SrUO₄ (R3̄m), point defect N(O) (10-fold site), 1-in-16 replacement
functional: DFT (r2SCAN)
net spin magnetization integrated over the cell: 1 μB
maximum spin magnetic moment on a single atom: 0.578 μB

HfGeO₄ (P4/nbm), point defect Y(Hf), 1-in-8 replacement
functional: hybrid DFT (HSE06)
computed largest energy gap near the Fermi level: 5.595 eV
computed gap between the highest occupied and lowest unoccupied levels: 0.000 eV
net spin magnetization integrated over the cell: 1 μB
maximum spin magnetic moment on a single atom: 0.050 μB

Cu₂CrSiSe₄ (Fmm2)
functional: MACE-MPA-0 (machine-learned potential)
volume per atom: 22.1 Å³ per atom

Sr₂Fe₂OS₂F₂ (I4/mmm), neutral point defect Oᵢ, supercell of 36 atoms
functional: DFT (PBEsol)
greatest distance moved by any host atom: 0.495 Å

Ir₂Co₅ (C2/m)
functional: PBEsol+DMFT
maximum dynamically screened moment of a d shell in the paramagnetic state: 0.631 μB
max. d-shell μ_inst: 1.617 μB
quasiparticle mass renormalisation: 1.889

Zr₈ZnO₉ (P1), middle one of the dopant pairs
functional: hybrid DFT (HSE06)
near-Fermi-level density of states (DOS, window half-width ≈ 0.4 eV): 0.203 states/eV per atom

TaVPd₆ (P4/mmm), point defect Zr(Ta), 1-in-4 replacement
functional: hybrid DFT (HSE06)
ΔE_sub: -1.67 eV

In₄S₂Se₃Te, neutral point defect V(Se) (site 2 of 3) in a sheet, supercell of 20 atoms
functional: r²SCAN+SOC
remark: doubtful
VBM depth below vacuum: 6.18 eV

CuO (P4₂/mmc), neutral point defect V(O), (001)-oriented, in-plane biaxial strain of +1.5%, supercell size 32 atoms
functional: revTPSS
near-Fermi-level density of states (DOS, window half-width ≈ 0.4 eV): 0.559 states/eV per atom

CoAuIn₃ (P3m1), (112̄0) face, 9.0 Å thin film
functional: DFT (PBEsol)
surface energy per unit area: 0.93 J/m2

Bi2S2Se (Immm), (010) surface, 13.8 Å film
functional: DFT-LDA
remark: doubtful: it includes the strain energy of another functional's geometry
surface energy per unit area: 0.30 J/m2

CuInHf₂O₆ (R3), neutral point defect V(Cu), supercell of 70 atoms
functional: DD-r²SCANH
computed largest energy gap near the Fermi level: 2.809 eV
computed gap between the highest occupied and lowest unoccupied levels: 0.686 eV
net spin magnetization integrated over the cell: 1 μB
maximum spin magnetic moment on a single atom: 0.257 μB

Sc₂ZrO (P6₃/mmc), (101̄0) face, 13.6 Å thin film
functional: DFT (PBEsol)
surface energy per unit area: 1.74 J/m2

Ni₂AuIn (P6mm)
functional: DFT (PBEsol)
remark: without LO-TO splitting
highest Γ-point phonon frequency: 277 cm^-1

Nb₂WSi₃Ge₃ (C2)
functional: DFT (PBEsol)
E_f: -0.41 eV/atom

Sr₃Zn₃Ga (P1̄), (1 1 0) face, 8.4 Å thin film
functional: DFT (PBEsol)
workfunction: 2.51 eV

YSb4Te7 (P-3m1), Si substituting for Sb (6-fold site), 1 in 12
functional: r²SCAN+D3(BJ)
remark: doubtful
near-Fermi-level density of states (DOS, window half-width ≈ 0.4 eV): 0.354 states/eV per atom

ReCr2O6 (P42/mnm)
functional: DFT (PBEsol)
computed electronic band gap: 0.00 eV

rock-salt TiN (Fm3̄m)
functional: optPBE-vdW
near-Fermi-level density of states (DOS, window half-width ≈ 0.4 eV): 0.440 states/eV per atom
VRH shear modulus G: 182.3 GPa
VRH Young's modulus: 447.5 GPa
elastic modulus C11: 566.1 GPa
elastic modulus C12: 127.0 GPa
elastic modulus C44: 161.0 GPa
lab value: shear modulus 192 GPa (cubic), Young's modulus 450 GPa (298 K), C11 631 GPa (cubic), C12 171 GPa (cubic), C44 170 GPa (cubic)

FeIr₄Co₃ (I4/mmm), neutral point defect Fe(Ir), supercell of 32 atoms
functional: hybrid DFT (HSE06)
remark: doubtful: the cells may be in different spin or electronic states, so their differences needn't come from the stated change
near-Fermi-level density of states (DOS, window half-width ≈ 0.4 eV): 0.493 states/eV per atom
spin polarization around the Fermi energy: -15.11 %
net spin magnetization integrated over the cell: 54.72 μB

BaIr (P6₃/mmc), (112̄0) face, 10.5 Å thin film
functional: DFT (r2SCAN)
workfunction: 2.39 eV

Zr₃Ni (Cmcm), point defect Zn(Ni), 1-in-6 replacement
functional: hybrid DFT (HSE06)
remark: doubtful: it includes the strain energy of another functional's geometry
ΔE_sub: 0.79 eV

CuInSn₂ (P4/mmm), neutral point defect Sn(Cu), supercell of 32 atoms
functional: DFT (r2SCAN)
mean radial displacement of the defect's first coordination shell (positive outward): 0.149 Å
greatest distance moved by any host atom: 0.232 Å

Mg₅Zn₄ (I4/mmm)
functional: r²SCAN+D3(BJ)-ATM
volume per atom: 17.6 Å³ per atom